DFT results

When Ti impurity at the Σ7 (321)[$\bar{1}$11] symmetric tilt grain boundary of face-centered cubic Ir (substitutional at an Ir site 3.5 Å from the GB plane, one solute per 0.83 nm²) is calculated with DFT (r2SCAN) (remark: this method missed its lab check), the impurity segregation energy with respect to the substitutional position in bulk Ir (negative = attractive) is 0.05 eV.